Within r2SCAN+rVV10, MgCdZn2Te4 [I-4] is found to have a net magnetization of 0.00 μB per atom. Within r2SCAN+rVV10, Al$_3$Y$_5$ [#193] (remark: the magnetic order is undecided) is found to have a net magnetization of 0.05 μB per atom.